## ordered Mg0.1Cd0.1Zn0.8Te [P1, triclinic], V_Zn^0 (site 2 of 8), 40-atom cell
r2SCAN+D4 results
remark: doubtful: the moment doesn't fit the electron count, so bands are partly filled on this k-mesh
computed widest gap near the Fermi level: 1.482 eV
computed gap between filled and empty levels: 0.000 eV